{"formula": "chalcopyrite silver aluminum telluride", "case": "molybdenum atom occupying an aluminum lattice site (Mo_Al), 1 out of 8", "xc": "DFT (PBEsol)", "substitution energy E_sub [eV]": 3.20}